Crystal & Symmetry & Theory & Remark & Highest Γ-point phonon frequency [1/cm] \\
\hline
TlCdCrI$_6$ & P312 & SevenNet-0 (machine-learned potential) & without LO-TO splitting & 163 \\